Computed values

formula  space group  system  functional  remark  isotropic hyperfine parameter a for zirconium-91 [MHz]
monoclinic ZrO2  P21/c  Tc on Zr's site, charge 0, spin 3/2, about C1 symmetry, nucleus: Zr with 7 O at 2.06 to 2.29 Å, 3.36 Å from the atom with the most spin  r²SCAN on HSE06 geometries  hardly checked against measurements for such a metal; the isotropic part is numerically unsure by about 3 MHz; the isotropic part lacks core polarization; in a test radical the isotropic part was over 25% off the all-electron value  -4.16
ordered Hf₀.₅Zr₀.₅O₂  Pc  W–Sr complex (W(Hf)–Sr(Hf)), polar orthorhombic phase, Hf and Zr in alternate (001) planes, charge -2, spin 1, about C1 symmetry, nucleus: Zr with 7 O at 2.04 to 2.25 Å, 3.43 Å from the atom with the most spin  DD-PBE0 on HSE06 geometries  hardly checked against measurements for such a metal; the isotropic part is numerically unsure by about 3 MHz; the isotropic part lacks core polarization  -5.92
ZrSiO₄  I4₁/amd  N–Al complex (N(O)–Al(Si)), charge +3, spin 1/2, about C1 symmetry, nucleus: Zr with 8 O at 2.08 to 2.65 Å, 3.44 Å from the atom with the most spin  PBEsol on HSE06 geometries  the isotropic part is numerically unsure by about 3 MHz; the isotropic part lacks core polarization  -5.46